Simulation summary

[hybrid DFT (HSE06)] ErB2C2 in P4/mbm: undoped Seebeck coefficient α at 300 K (scattering rate ∝ DOS) = -3 uV/K, undoped Seebeck coefficient α at 600 K (scattering rate ∝ DOS) = -3 uV/K, undoped Seebeck coefficient α at 900 K (scattering rate ∝ DOS) = -1 uV/K
[DFT (r2SCAN)] 19H-carborundum: static ε_r = 10 [experiment: SiC (4H, P63mc): static permittivity = 10.1 (298 K)]